DFT results

compound & functional & work of separation [J/m²] & shear stiffness [GPa/nm] & gap between the layers' outermost nuclei [Å] \\
\hline
SnO homobilayer & r²SCAN+rVV10 & 0.475 & 71.6 & 2.49 \\